Simulation summary

Ta2F (space group Fmmm), neutral Ta vacancy (VTa), calculated in a cell of 36 atoms / DFT-r2SCAN / DOS within ~0.4 eV of E_F 0.557 states/eV per atom